First-principles data

2-atom Mn nanocluster on W(110) with O occupying threefold hollows in a (2×1) superstructure at 50% of a monolayer, lowest-energy configuration found, surface reaction allowed | PBEsol (remark: the same calculation in r2SCAN+rVV10 missed its lab check; it reacts with the surface, and a lower structure may well be missing) | E$_{b}$ = [n E$_{adatom}$/slab − E$_{cluster}$/slab − (n − 1) E$_{slab}$]/n 0.12 eV | average binding energy per atom of the supported cluster, free-atom reference (positive = bound) 3.24 eV